First-principles data

Crystal	Case	Method	Remark	Result
bare α-Al2O3(0001)	reaction InMe3 → InMe2* + Me* (dissociative adsorption), 1.37 nm² cell	r2SCAN+rVV10	not checked against measurements; other bonds change too	product energy relative to the isolated reactants -2.72 eV
bare Mo(110) slab	reaction [C2H5O]* + Mo(CO)6 → [C2H5O]Mo(CO)5* + CO at a full inhibitor layer of ethanol (bound by EtOH → C2H5O* + ½ H2; 5.9 per nm²), 1.54 nm² cell	r2SCAN+rVV10	not checked against measurements	ΔE_rxn (separated reactants → adsorbed products) -1.07 eV
bare W(110)	reaction HfCp(NMe2)3 → C11H22HfN3* + H* (by C-H scission; HfCp(NMe2)3 = (cyclopentadienyl)tris(dimethylamido)hafnium) at a full inhibitor layer of butanethiol (bound by BuSH → C4H9* + S* + ½ H2; 2.7 per nm²), 1.48 nm² cell	rev-vdW-DF2//r2SCAN+rVV10	not checked against measurements; the inhibitors move aside, over an unknown barrier	ΔE_rxn (separated reactants → adsorbed products) -0.18 eV
amorphous Si3N4 with 4.3 NH2 and 4.3 NH per 100 Å² of surface	reaction [C2H3O2]* + Hf(MeCp)2Me(OMe) → Me* + [C2H3O2]Hf(MeCp)2(OMe) (Hf(MeCp)2Me(OMe) = methoxo(methyl)bis(methylcyclopentadienyl)hafnium) at a full inhibitor layer of acetic acid (bound by AcOH + NH2* → C2H3O2* + NH3; 4.3 per nm²), 1.16 nm² cell	HSE06-D3(BJ)//r2SCAN+rVV10	not checked against measurements; its edge-sharing tetrahedra may be unusually reactive; one patch of a glass that a learned potential made; the separated products may be too high; the slab has a lower form	ΔE, separated reactants → separated products -0.41 eV
elementary step Al(CH3)2Cl2* + ScCl2* → Al(CH3)Cl2* + Sc(CH3)Cl2* on Al/Sc-terminated Al3Sc(111)	-	rev-vdW-DF2	this method puts whole depositions too far uphill	reaction energy with each species adsorbed separately -0.36 eV
decomposition of adsorbed CCHCHC(C)CHC to adsorbed CCHCHCCHC and adsorbed atomic carbon on the Ru(0001) surface	-	optB88-vdW//rev-vdW-DF2	not checked against measurements	reaction energy with each species adsorbed separately -0.17 eV
amorphous SiO2 with 4.1×10¹⁴ OH/cm²	reaction O-H* + Ru(tmm)(CO)3 → O-Ru(CO)3(tmm·H)* (Ru(tmm)(CO)3 = tricarbonyl(trimethylenemethane)ruthenium) at a full inhibitor layer of trimethoxy(phenyl)silane (bound by SiPh(OMe)3 + H* → SiC8H11O2* + CH4O; 2.1 per nm²), less one molecule per cell,, 1.45 nm² cell	r2SCAN+rVV10	not checked against measurements; one patch of a glass that a learned potential made; the reference layer relaxed to a lower form; the slab has a lower form	ΔE_rxn (separated reactants → adsorbed products) -0.62 eV
AlHCl(a) → AlH(a) + Cl(a) on the Rh(111) facet	-	optB88-vdW//rev-vdW-DF2	this method puts whole depositions too far uphill; a bond is so stretched that an adsorbate may be little more than its pieces	reaction energy with each species adsorbed separately 0.63 eV
elementary step Al(CH3)F* + * → AlF* + CH3* on Al-terminated Al3Ti(110)	-	rev-vdW-DF2	this method puts whole depositions too far uphill	reaction energy with each species adsorbed separately 0.65 eV
reaction Ti(N(CH3)2)N* → TiN* + N(CH3)2* on N/Ti-terminated TiN(100)	-	optB88-vdW//rev-vdW-DF2	this method puts whole depositions too far uphill	reaction energy with each species adsorbed separately 1.27 eV
organosilicate glass (SiCOH) with CH2 as a quarter of its bridges (modelled as Si32C16O48H32)	reaction Si-C + NH3 → Si-NH2 + H-C of one molecule with one Si-C bond, mean over 3 typical bonds	r2SCAN+rVV10	this method missed its lab check on reaction energies; the glass is a bond-switching model	reaction energy ΔE referenced to the isolated molecule and the bare glass, negative if favorable 0.20 eV
cyclo[CH(SiH3)CHCHCHCH](ads) → cyclo[CH(SiH2)CHCHCHCH](ads) + H(ads) over Si-terminated NiSi2 (111)	-	rev-vdW-DF2	not checked against measurements	reaction energy with each species adsorbed separately -0.48 eV